Calculated properties

crystal & symmetry & case & method & magnetic moment per atom [Bohr magnetons per atom] \\
\hline
tetragonal InFe$_6$Ta & P4/mmm & - & SCAN+rVV10 & 1.6 \\
monoclinic NiAu$_6$Fe$_2$ & C2/m & - & PBEsol & 0.8 \\
SrNdPd2As2 & Imm2 & - & PBEsol & 0.5 \\
trigonal Fe$_2$RuSr$_3$O$_9$ & P$\bar{3}$m1 & +0.5% biaxial strain parallel to (11$\bar{2}$0) & PBEsol & 0.6 \\
cubic Pd$_3$Mo & Pm$\bar{3}$m & - & HSE06 & 0.0 \\
orthorhombic BiMn$_2$Sb$_3$ & Fmm2 & - & PBEsol & 1.0 \\
Ce2O2Te & I4/mmm & - & HISS & 0.4 \\
Ce$_{2}$PdPt$_{5}$Al$_{4}$ & No. 65 & - & rev-vdW-DF2+SOC & 0.1 \\